α-cristobalite SiO2(101) with a single-silanol density of 4.9 nm⁻², band of the symmetric C-H stretch of CH3 bonded to Hf (one mode per cell) at the reacting site after the step O-H* + HfCp2Me2 → O-Hf(C5H5)2Me* + CH4, A_cell = 1.6 nm² by rev-vdW-DF2 (remark: not checked against measurements; the product may have lower forms) -> out-of-plane IR intensity per cell 3.7 km/mol
NH2/H-terminated Si(100)-(2×1) (one of each per dimer, all NH2 on the same side of the dimer row), band of the Hf-N stretch of NH bonded to Hf and Si (one mode per cell) at the reacting site after the step N-H* + HfCl4 → N-HfCl3* + HCl, A_cell = 1.2 nm² by DFT-PBEsol (remark: not checked against measurements; the product may have lower forms) -> out-of-plane IR intensity per cell 0.1 km/mol